Calculated properties

1. 4H-carborundum (No. 186), complex formed by a substitutional Cl impurity at the C site and a substitutional vanadium impurity at the Si site, 4H polytype, charge +3, spin 1/2, on the quasi-cubic site of C and the quasi-cubic site of Si, about Cs symmetry, nucleus: Si with 4 C at 1.87 to 1.90 Å, 3.21 Å from the atom with the most spin, mean of 2 alike: DD-PBE0 on HSE06 geometries (remark: the isotropic part lacks core polarization) ²⁹Si isotropic hf coupling (A_xx + A_yy + A_zz)/3 -8.24 MHz, silicon-29 dipolar hyperfine coupling constant (A∥ − A_iso)/2 -0.60 MHz